Computed values

r2SCAN meta-GGA predicts that BiLa2SbO8 [I-4, no. 82] (remark: doubtful: the cell and its end members may not have kept one structure) has a mixing enthalpy with respect to I41/a LaBiO4 and I41/a LaSbO4 of 3.618 meV/atom.